Calculated properties

Q: What does DFT-PBEsol give for Nb_5 cluster on the clean ZrN(100) surface (lowest-lying isomer found, unreacted with the support) (remark: the same calculation in r2SCAN+rVV10 missed its lab check; the program warned about an electronic state)?
A: The binding energy per atom against free atoms (positive if bound) is 6.22 eV.

Q: What does r2SCAN on HSE06 geometries give for Mn on Mg's site in MgO in Fm-3m (charge 0, spin 5/2, about Oh symmetry, nucleus: Mn with 6 O at 2.16 Å, part of the defect and with the most spin) (remark: not checked against measurements)?
A: The quadrupole coupling eQVzz/h of ⁵⁵Mn is 0.00 MHz.

Task: estimate the r2SCAN ΔSCF result for an O atom (of a hydroxyl; neighbours Ga at 1.99 Å (which has 5 O), Zn at 2.07 Å (5 O), Zn at 2.16 Å (3 O); H at 0.973 Å; 0.97 Å from the defect) at interstitial H (charge -1; as a hydroxyl; nearest metals Zn at 2.5 Å, Ga at 2.5 Å, Zn at 2.6 Å, Ga at 2.8 Å and Ga at 3.0 Å) in a-Ga-Zn-O (cation ratio Ga:Zn = 5:1) (remark: a learned potential made the glass; metals trap two of the electrons; without the cell's charged background, about 0.2 eV higher per unit of positive charge).
Answer: core-level O 1s binding-energy shift (relative to its element's mean in the defect-free film) 0.97 eV

Q: What does HSE06 ΔSCF on r2SCAN+rVV10 geometries give for a surface F atom (bonded to Si, and to Al of the adsorbate; level with the adsorbate-free surface's top heavy atom) beside intact adsorbed AlEt3 on Si(100)-(2×1):F with F–Si–Si–F dimers (0.85 nm⁻² coverage) (remark: its lab check passed, but had no case like this; at best metastable, as a reacted form is lower)?
A: The core-level F 1s binding energy (from the vacuum level of the adsorbate-free surface, calibrated to one measured line) is 692.36 eV.

Q: What does PBEsol on r2SCAN geometries give for an extra lanthanum atom in a borosilicate glass with four B to 15 Si atoms (q = +1, mean over supercells) (remark: not checked against measurements; the glass is a bond-switching model; a lower path may be missing; an electronic state is unsure)?
A: The barrier to migrate 10 Å from its lowest site is 2.36 eV.

Task: estimate the RPBE//rev-vdW-DF2 result for Si2H6* → SiH3SiH2* + H* on Rh(211) at an hfac precoverage of 1.7 nm⁻² (1.78 nm² cell, hfac: hexafluoroacetylacetonate) (remark: the layer has a lower arrangement that the search missed; the search may have missed a lower arrangement of the layer; the saddle is mainly another motion than the bond's breaking).
Answer: energy of the transition state relative to the gas-phase reactant 1.09 eV

Task: estimate the DFT-r2SCAN result for the recoil ejection of Si(OH) from the surface of amorphous SiO2 with 1.4 free OH per nm² (kick along the outward normal to the group Si(OH) as a whole, which has 3 Si-O bonds to the surface and whose Si lies 1.05 Å below the highest atom, 1.45 nm² cell at 0 K) (remark: a learned potential made the glass).
Answer: mean length of its Si-O bonds to the surface (before the kick) 1.65 Å, Si-O bond length within the group (before the kick) 1.62 Å, O-H bond length within the group (before the kick) 0.96 Å, total Bader charge of the group (before the kick) 2.42 e, Bader charge of the kicked Si (before the kick) 3.21 e and mean Bader charge of the O bonded to it (before the kick) -1.62 e

Q: What does r2SCAN with half a core hole give for an O atom (neighbours Ga at 1.86 Å (which has 4 O), Ga at 1.92 Å (3 O), Ga at 1.98 Å (5 O); 2.4 Å from the defect) at an O vacancy (charge 0; the missing O was bonded to 1 In and 2 Ga; nearest metals In at 1.4 Å, Ga at 1.5 Å, Ga at 2.5 Å, In at 3.4 Å and Ga at 3.6 Å) in amorphous In-Ga oxide (In:Ga = 1:5) (1 eV broadening, energy scale calibrated to ZnO's measured peak) (remark: not checked against measurements; a learned potential made the glass)?
A: The peak cross-section of the O K-edge absorption (1st of 2 peaks) is 1.26 Mb and the peak cross-section of the O K-edge absorption (2nd of 2 peaks) is 0.75 Mb.

Task: estimate the HSE06 (partly with r2SCAN force constants) + T-matrix result for a substitutional Cl impurity at the N site (ClN) in cubic boron nitride (net charge +2 e) (remark: not checked against measurements; the defect's scattering is probably a little low; a charged defect's resonance can depend on the cell's size; from a small supercell, whose images affect the defect strongly).
Answer: lowest resonant phonon-scattering frequency (sharp or broad, from the scattering phase shifts) 12 THz

Task: estimate the binary-encounter-Bethe (BEB) theory on G0W0 levels//ωB97X-D3(BJ) result for gaseous Sr(allyl)2 (name: bis(allyl)strontium) (remark: this method missed its lab check).
Answer: peak total electron-impact ionization cross section 21.3 Å²

Q: What does DFT-r2SCAN give for an O atom (bonded to 2 In and 1 Zn at 1.94 to 2.17 Å) in amorphous In-Ga-Zn oxide (In:Ga:Zn = 2:1:3) (defect-free, quenched sample 4) (remark: such values missed their lab check; a learned potential made the glass)?
A: The quadrupole coupling C_Q of ¹⁷O is 3.25 MHz and the field-gradient asymmetry η is 0.77.

Q: What does transition-state theory on rev-vdW-DF2//r2SCAN+rVV10 give for the reaction Ga(CH3)3(g) → Ga(CH3)2* + CH3* (dissociative adsorption; Ga(CH3)2 goes to the N atom and CH3 to the Ga atom) at two bonded surface atoms (bare Ga and bare N) on clean GaN(10-10) surface with one substitutional magnesium atom at the nearest like top-layer site not directly bonded to the reacting site (1.32 nm² surface cell) (remark: r2SCAN+rVV10 missed its lab check on barriers; a lower path may exist)?
A: The log10 of the rate of crossing the barrier in s⁻¹ (from the gas at 1 Torr, per free site, 1100 °C) is 4.4.

Task: estimate the HSE06 on r2SCAN geometries result for an O atom (of a hydroxyl; neighbours Zn at 1.95 Å (which has 4 O), Zn at 1.99 Å (4 O), Zn at 2.10 Å (4 O); H at 1.023 and 2.28 Å; 1.02 Å from the defect) at two interstitial H from a split H2 (charge 0; as one H on metal and a hydroxyl; the metals nearest to either H are In at 1.9 Å, Zn at 2.4 Å, Zn at 2.4 Å, Zn at 2.5 Å and Zn at 2.5 Å) in amorphous multicomponent oxide with In, Ga and Zn cations in a mole ratio of 2:1:2 (remark: such values missed their lab check; a learned potential made the glass).
Answer: quadrupole coupling C_Q of ¹⁷O -2.71 MHz and field-gradient asymmetry η 0.71

Task: estimate the DFT-r2SCAN result for Be on Ga's site at the Ga core of the 30° Shockley partial in GaSb in F-43m (Burgers vector 1/6⟨112⟩, line along ⟨110⟩, glide plane (111), core structure: glide set, with its core atoms paired along the line, one defect per 17.3 Å of line) (remark: this method missed its lab check in Si; includes the potential of a charged line, which depends on the cell).
Answer: binding energy to the dislocation (positive if they attract, Fermi level 0.09 eV above the valence band) -0.08 eV and binding energy to the dislocation (positive if they attract, Fermi level 0.36 eV above the valence band) -0.08 eV

Q: What does DFT-HSE06 give for interstitial B in β-Si3N4 in P63/m?
A: The distance from the B atom to its nearest neighbour, Si (charge -4) is 1.85 Å and the distance from the B atom to its nearest neighbour, Si (charge -5) is 1.80 Å.

Q: What does DFT-r2SCAN give for an In atom (bonded to 5 O; 3.35 Å from the defect) at interstitial H (charge -1; as H on metal; nearest metals Zn at 1.7 Å, Ga at 1.9 Å, Zn at 2.4 Å, Ga at 2.5 Å and In at 3.4 Å) in amorphous multicomponent oxide with In, Ga and Zn cations in a mole ratio of 1:2:1 (remark: such values missed their lab check, which had only other elements; a learned potential made the glass; usually not the lowest form at this charge)?
A: The quadrupole coupling C_Q of ¹¹⁵In is 213 MHz and the field-gradient asymmetry η is 0.46.

Task: estimate the r2SCAN-D4//ωB97X-D3(BJ) result for the protonolysis reaction ScClF2(g) + HF(g) → ScF3(g) + HCl(g) (remark: the same calculation in ωB97M-V missed its lab check on transition metals' reaction enthalpies).
Answer: reaction enthalpy at 298 K -17.2 kJ/mol

Q: What does harmonic transition-state theory on r2SCAN+rVV10//rev-vdW-DF2 give for the elementary step Al(CH3)3* → Al(CH3)2* + CH3* on RhAl(110) (Al/Rh termination) precovered with 5.9 Cl per nm² (surface cell area 1.01 nm²) (remark: the same calculation in rev-vdW-DF2 missed its lab check on clean surfaces' barriers; the layer rearranges into a higher form than its reference, and a lower one may exist)?
A: The log10 of the forward rate constant in s⁻¹ (200 °C) is 9.2, the log10 of the forward rate constant in s⁻¹ (300 °C) is 10.0, the log10 of the forward rate constant in s⁻¹ (400 °C) is 10.5, the log10 of the backward rate constant in s⁻¹ (300 °C, per site at unit coverages) is 6.1 and the log10 of the reaction probability per collision from the gas (300 °C, if the layer doesn't block it) is -0.6.

Task: estimate the PBE0-D3(BJ)//ωB97X-D3(BJ) result for the gas-phase ion-pair formation e⁻ + NbCl5(NCMe) → NbCl4(NCMe)⁺ + Cl⁻ + e⁻ (NCMe: acetonitrile) (remark: not checked against measurements).
Answer: thermochemical threshold energy at 0 K 6.36 eV

Task: estimate the HSE06-D3(BJ)//r2SCAN+rVV10 result for the reaction Ga(CH3)3(g) + H* → Ga(CH3)2* + CH4(g) (exchange with a surface group; the two bonds swap partners) at a surface Sn atom next to Ge on H-passivated Ge(001)-(2×1) (2.56 nm² surface cell) (remark: not checked against measurements).
Answer: adsorption energy before reaction (negative if bound) -0.65 eV, reaction energy (from the separated reactants to the separated products) -1.40 eV, reaction energy (from the separated reactants to the adsorbed products, before desorption) -1.55 eV and desorption energy of the gaseous product 0.15 eV

Task: estimate the DFT-HSE06 result for a substitutional Mo impurity at the Ge site (MoGe) in argutite (germania) (spin-polarized, total moment 0 μB at charge state +2 and 1 μB at charge state +1).
Answer: mass-weighted displacement ΔQ between the charge states (+2/+1) 2.15 amu^½ Å and largest displacement of an atom between the charge states (+2/+1) 0.11 Å

Q: What does r2SCAN on HSE06 geometries give for a substitutional Y impurity at the Zr site neighboring a substitutional Y impurity at the Hf site (YZr–YHf) in HfZrO4 (HZO) in Pc (polar orthorhombic phase, Hf and Zr in alternate (001) planes, charge -1, spin 1/2, about C1 symmetry, nucleus: Zr with 7 O at 1.98 to 2.26 Å, 3.09 Å from the atom with the most spin) (remark: this charge is never the stable one)?
A: The quadrupole coupling eQVzz/h of ⁹¹Zr is 26.1 MHz and the net spin on the atom (in its Voronoi cell) is -0.006 electrons.

Task: estimate the rev-vdW-DF2 result for the reaction Al(CH3)3* → Al(CH3)2* + CH3* on Al-terminated γ-TiAl(110) precovered with 4.4 N(CH3)2 per nm² (surface cell area 1.37 nm²) (remark: this method puts whole depositions too far uphill; an adsorbed state may be short-lived; it may split as it lands; the layer rearranges into a higher form than its reference, and a lower one may exist).
Answer: reaction energy (each species adsorbed separately) 0.05 eV

Task: estimate the LAK on r2SCAN geometries result for an O atom (bonded to 3 Ga; 3.65 Å from the defect) at an O vacancy holding two H (charge +2; as one H on metal and a hydroxyl; the missing O was bonded to 1 In, 1 Ga and 1 Zn; nearest metals Ga at 2.1 Å, Zn at 2.2 Å, In at 2.7 Å, Ga at 2.8 Å and Zn at 3.1 Å) in amorphous multicomponent oxide with In, Ga and Zn cations in a mole ratio of 1:4:1 (remark: such values missed their lab check; a learned potential made the glass).
Answer: quadrupole coupling C_Q of ¹⁷O 4.37 MHz

Q: What does DFT-HSE06 give for a substitutional Fe impurity at the C site (FeC) in 4H-silicon carbide in P63mc (4H polytype, charge +1 on a k C site, 1 unpaired electron, Fe moved off the lattice site to sit like an interstitial by a vacancy) (remark: from a small supercell, whose images affect the defect strongly)?
A: The distance from Fe to Si (the 4th nearest Si among the neighbors of Fe and of its starting site) is 2.78 Å and the stretching force constant between Fe and Si (the 4th nearest Si among the neighbors of Fe and of its starting site) is -1.7 eV/Å².

Task: estimate the DFT-PBEsol result for wurtzite ZnO with Li on 8.33% of the cation sites and compensating vacancies on 4.17% of the O sites (zero stress, one Zn44Li4O46 special quasirandom structure (SQS)) (remark: the same calculation in HSE06 missed its lab check).
Answer: calculated band gap (counting any defect levels) 0.8 eV

Q: What does DFT-HSE06 give for an As dangling bond (backed by two Ga and one In) near the interface of Al2O3 on In0.5Ga0.5As(110) (1.1 Å into the In0.5Ga0.5As from interface 2, the lower (110) face of In0.5Ga0.5As against Al2O3, total charge -1, reaction: As-H + H in a bond of the channel → bare As + H2) (remark: one path at one site in one model; the bonds that change differ from those named; the reactants have a lower arrangement; not checked against measurements)?
A: The energy of the initial state relative to the neutral dangling bond alone, H2 in the gas and an electron at the conduction edge of In0.5Ga0.5As is 1.49 eV.

Q: What does optB88-vdW//rev-vdW-DF2 give for Ni(tmeda)Cl adsorbed on Al-terminated NiAl(100) (tmeda: tetramethylethylenediamine) (remark: the same calculation in rev-vdW-DF2 missed its lab check)?
A: The formation energy (against Ni(s), CH4(g), NH3(g), HCl(g) and H2(g)) is 1.37 eV.

Task: estimate the HSE06 on r2SCAN geometries result for an O atom (bonded to 2 Ga and 1 Zn at 1.83 to 1.91 Å) in amorphous Ga-Zn oxide (Ga:Zn = 2:1) (defect-free, quenched sample 7) (remark: such values missed their lab check; a learned potential made the glass).
Answer: quadrupole coupling C_Q of ¹⁷O 4.18 MHz

Q: What does DFT-r2SCAN give for a substitutional Tc impurity at the Ti site (TcTi) in antiferrodistortive STO (net charge +3 e) (remark: such values missed their lab check)?
A: The initial-state O 1s binding-energy shift from the perfect crystal (mean over 3 atoms 1.9 Å from the defect's centre, the lower in value of 2 sorts there) is 1.16 eV, the initial-state O 1s binding-energy shift from the perfect crystal (mean over 3 atoms 1.9 Å from the defect's centre, the higher in value of 2 sorts there) is 1.21 eV and the initial-state O 1s binding-energy shift from the perfect crystal (mean over 2 atoms 4.3 Å from the defect's centre) is 0.13 eV.

Task: estimate the result of a mean-field microkinetic model on r2SCAN+rVV10//rev-vdW-DF2 (worse than guessing on published processes) for thermal ALD of IrAl on Al/Ir-terminated IrAl(110) from IrF6, then AlCl3, then H2 (doses: 10 Pa for 2 s then 100 Pa for 10 s then 100 Pa for 10 s, with 5 s purges) (remark: this model missed its lab check; saturation is unsure, as dense layers rebuild the surface; no growth of IrAl, with solid AlF3 favoured; that may be false, as this functional puts deposition too far uphill).
Answer: net Ir growth per cycle (100 °C) 0.0061 atoms/nm²

Q: What does DFT-r2SCAN give for a substitutional Co impurity at the Al site (CoAl) in rhombohedral LAO in R-3c (net charge 0 e)?
A: The Bader charge of O (mean over 6 atoms 1.9 Å from the defect's centre) is -1.37 e, the Bader charge of La (mean over 8 atoms 3.3 Å from the defect's centre) is 2.15 e and the Bader charge of Al (mean over 2 atoms 3.8 Å from the defect's centre) is 2.52 e.